First-principles data

Calculations on a nearest-neighbor N_{As}–V_{Ga} pair in zinc-blende gallium(III) arsenide in F4̄3m (charge -1, spin 1, about Cs symmetry, nucleus: As with 4 Ga at 2.45 to 2.49 Å, 4.09 Å from the atom with the most spin, mean of 2 alike) with PBEsol on HSE06 geometries yield a quadrupole coupling eQVzz/h of ⁷⁵As of 10.1 MHz and a net spin on the atom (in its Voronoi cell) of 0.038 electrons.